Computed values

- [Sn(H₃SiO₄)(OH)₃(H₂O)₂] species in an aqueous medium, distorted octahedral, singlet, ligand bound by 1 O, protonated at O ×3; ligand, in any protonation state: silicate: B3LYP-D4/C-PCM with no outer waters bond length from Sn to the ligand's O 2.033 Å, shortest bond length from Sn to hydroxide 2.017 Å, longest bond length from Sn to hydroxide 2.046 Å, bond length from Sn to water 2.277 Å